Simulation summary

| Compound | Symmetry | System | Theory | Remark | Solution energy E$_{sol}$ excluding zero-point energy [eV] | Impurity solution energy after r2SCAN zero-point correction [eV] |
|---|---|---|---|---|---|---|
| titanium aluminum nitride (TiAlN$_2$) | I4$_1$/amd, #141 | O$_\text{i}$, most stable site, O takes a site of N and pushes that atom out, O next to 2 Al and 3 Ti and 1 N, host N displaced off the lattice sites, O taken from H2O with release of H2 | r2SCAN+rVV10 on rescaled r2SCAN geometries | not checked against measurements | 2.95 | 2.74 |